Calculated properties

With r²SCAN, we obtain for the neutral oxygen vacancy in rutile-type silica (calculated in a cell of 24 atoms) an average outward relaxation of the first-neighbor shell around the defect of -0.046 Å and a max. displacement of host atoms of 0.080 Å.
With PBEsol+D3, we obtain for the (11-20) surface of RbMgSbBr6 (P312) (7.1 Å film) an ionization potential (IP) of 6.64 eV.